Computed values

formula & space group & case & theory & net Bader charge of the Ni atom in the transition state [e] & Ni magnetic moment at the saddle point [μB] & saddle-point relaxation volume [Å³] & minimum Ni-C distance at the transition state [Å] & minimum Ni-Ti distance at the transition state [Å] \\
\hline
cubic titanium carbide TiC & Fm3̄m & diffusion of interstitial Ni & DFT-r2SCAN & -0.01 & 0.0 & 17.1 & 1.78 & 1.99 \\